First-principles data

We ran PBEsol ΔSCF on r2SCAN+rVV10 geometries on a surface Si atom (bonded to 2 F and 2 O; 1.3 Å below the surface's top heavy atom; one of 7 alike) of α-quartz SiO2(0001) with 9.7 F per nm² (remark: its lab check passed, but had no case like this) and found that its Si 2p3/2 binding energy (referenced to the vacuum level, calibrated to one measured line) is 110.04 eV and its E$_{B}$(Si 2p3/2) − E$_{B}$(substrate Si 2p3/2) is 0.65 eV.